{"compound": "amorphous oxide of In and Ga in the atomic ratio 1:2", "system": "O atom (bonded to 3 Ga at 1.83 to 1.99 Å), defect-free, melt-quenched sample 8", "method": "LAK on r2SCAN geometries", "remark": "such values missed their lab check; a learned potential made the glass", "quadrupole coupling C_Q of ¹⁷O [MHz]": 4.50}